Calculated properties

## the first transition state in the aqueous cleavage of the Si-O bond of Si(CH3)2(OH)-OSi(OH)3 (a cluster model of a low-k organosilicate) by HO2⁻ (keeping its O-O bond), 3 further explicit waters, etchant at 1 mol/L, associative path; at this point: Si-O forms and H transfer
B3LYP-D4/C-PCM results
internuclear distance of the scissile Si–O bond to the leaving group: 1.675 Å
magnitude of the unstable-mode frequency: 126 1/cm
length of the forming Si–O bond: 2.441 Å
bond angle between the attacking and departing groups: 80 °

## In-Ga-Zn oxide (amorphous, 3:1:1 metal atomic ratio), Ga atom (bonded to 4 O; 3.12 Å from the defect) at interstitial H (charge +1; as a hydroxyl; nearest metals Zn at 2.3 Å, In at 2.6 Å, In at 2.6 Å, In at 2.6 Å and In at 3.0 Å)
r²SCAN results
remark: such values missed their lab check; a learned potential made the glass; the structure isn't a minimum in HSE06; includes a lasting rearrangement of the glass
quadrupole interaction constant C_Q of the ⁷¹Ga nucleus: -13.9 MHz
asymmetry parameter η of the electric field gradient tensor: 0.81

## amorphous Ta₂O₅ surface with OH at an areal density of 4.7 nm⁻², Si atom (in Cl3Si; bonded to 3 Cl, and to O of the surface) of reacted SiCl4 (split into Cl3Si (on O) and Cl (with no bond to the surface)), adsorbate coverage of 0.79 per nm²
r²SCAN+rVV10 results
remark: one small patch, and a learned potential made the glass; the surface is metastable, as it has a lower form; other products may be lower
minimum Si–Cl bond length: 2.02 Å
largest bonded Si–Cl distance: 2.05 Å
Si–O bond length to the surface: 1.60 Å
vertical distance above the highest heavy atom of the adsorbate-free surface: 0.0 Å

## α-Al2O3 [R-3c], Hf on Al's site next to Hf on Al's site, charge -1, spin 1/2, about Ci symmetry, nucleus: Al with 6 O at 1.85 to 1.99 Å, 3.57 Å from the atom with the most spin, mean of 2 alike
PBEsol on HSE06 geometries results
²⁷Al quadrupolar coupling constant: -3.92 MHz
N↑ − N↓ in the atom's Voronoi cell: 0.002 electrons

## amorphous InZnO_x (In/Zn = 1/3), H atom (neighbours In at 1.73 Å (which has 3 O); nearest O at 2.89 and 2.91 Å) at an O vacancy holding one H (charge -1; as H on metal; the missing O was bonded to 3 In and 1 Zn; nearest metals Zn at 1.8 Å, In at 1.9 Å, Zn at 2.0 Å, In at 2.8 Å and In at 3.7 Å)
LAK on r²SCAN geometries results
remark: such values missed their lab check, which had only other elements; a learned potential made the glass; it may ionize in a larger cell; metals trap two of the electrons, and in HSE06 such forms are almost never as stable as charge +1; includes a lasting rearrangement of the glass
NQCC C_Q for ²H: 0.065 MHz
asymmetry parameter η of the electric field gradient tensor: 0.10

## IrCl₃ adsorbed on Ir(111) with an Al precoverage of 11.6 nm⁻², surface cell area 1.03 nm²
RPBE//rev-vdW-DF2 results
remark: the same calculation in rev-vdW-DF2 missed its lab check on clean surfaces; an adsorbed state may be short-lived; it may split as it lands; the search may have missed a lower arrangement of the layer
adsorption energy (negative values indicate binding): -4.64 eV

## gaseous SF4Br, name: bromotetrafluorosulfur
binary-encounter-Bethe (BEB) theory on G0W0 levels//ωB97X-D3(BJ) results
remark: not checked against measurements; a species has a lower, rearranged form
total ionisation cross section σ_ion for 100 eV electrons: 11.1 Å²
total ionisation cross section σ_ion for 200 eV electrons: 9.67 Å²
total ionisation cross section σ_ion for 500 eV electrons: 6.15 Å²
total ionisation cross section σ_ion for 1000 eV electrons: 3.86 Å²

## a Si dangling bond (backed by one Ge, one O and one Si) near the interface of SiO2 on Si0.5Ge0.5(001) strained to Si, 0.7 Å into the Si0.5Ge0.5 from interface 2, total charge 0, reaction: Si• + H2O → Si-OH + H
HISS results
remark: one path at one site in one model; the bonds that change differ from those named; the released atom ends up bonded, not free; only one step of a longer route, starting from an intermediate; not checked against measurements
transition-state energy relative to the isolated neutral dangling bond and gas-phase H₂O: 0.99 eV

## CH₃OH* → CH₂OH* + H* on Cp-precovered Mo(321) (2.4 Cp/nm²), surface cell area 1.67 nm²
r²SCAN+rVV10//rev-vdW-DF2 results
remark: the same calculation in rev-vdW-DF2 missed its lab check on clean surfaces' barriers; the layer has a lower arrangement that the search missed; the clean surface's cell may differ in width
change in transition-state energy from the clean surface, with both energies relative to the gas: 0.53 eV

## nitrogen incorporated in place of oxygen in an amorphous Ga-Zn-O network (Ga-to-Zn ratio of 1 to 1), site: O, original coordination: 3 Ga (1.85, 1.86, 1.87 Å), Fermi level: CBM, reference states: ½N₂ and ½O₂
HISS results
remark: a learned potential made the glass; not checked against measurements, and a related check on crystals missed; one site in one model
energy required to form the defect in charge state +1: 6.96 eV
energy required to form the defect in charge state -1: 3.33 eV

## MgZn7Se8 [F-43m], interstitial F, an ordered alloy
HSE06 results
F–Mg nearest-neighbour bond length for charge +1: 1.93 Å

## silicon on the aluminum site near the interface of a-Al₂O₃ on a-SiO₂, within a-Al₂O₃, 0.1 Å beyond interface 2, first shell of 4 O
HSE06 results
remark: one site in one model; one charge is only metastable; the glass itself may hold the carrier; this method missed its lab check; includes rebonding
vertical charge transition level above the VBM of amorphous Al₂O₃ (charge 0 → +1): 2.30 eV
E_rel (q: 0 → +1, after the vertical transition): 3.26 eV
ΔQ (+1/0): 5.7 amu^½ Å

## gaseous PI, name: phosphorus monoiodide
binary-encounter-Bethe (BEB) theory on G0W0 levels//ωB97X-D3(BJ) results
remark: not checked against measurements
electron energy E_max at peak ionization cross section: 52 eV

## vacuum-separated HfO₂ (101) slab containing 5 cation planes and constructed from the tetragonal structure (space group P42/nmc), 1 oxygen per 45 Å² of each face exchanged for 2 fluorine apiece, indices for lattice parameters 3.6, 3.6 and 5.2 Å
r²SCAN on r²SCAN+rVV10 geometries results
remark: not checked against measurements; the bare film is only metastable; it may have no barrier to the lower form; only metastable
reaction energy relative to the bare film per O replaced by 2 F, consuming HF and releasing H₂O (negative if favorable): -2.633 eV

## ordered Hf₀.₅Zr₀.₅O₂ [Pc], N–La defect pair (N_O–La_Zr), polar orthorhombic phase, alternating Hf and Zr (001) planes, +2 charge state, 3-fold coordinated O site, C1 symmetry
PBEsol at r²SCAN's lattice results
interatomic distance d_N–O from the defect N, averaged over 2 adjacent O atoms: 1.459 Å

## an O vacancy holding one H in amorphous In-Si oxide (In:Si = 14:1), charge -1, with H bonded to In at 1.74 Å, In at 2.36 Å, and 2.25 Å from the nearest O
r²SCAN results
remark: a learned potential made the glass; this method's wavenumbers just missed their lab check
largest harmonic wavenumber of the hydrogen vibrations: 1776 1/cm
net charge on H by Bader partitioning: -0.41 e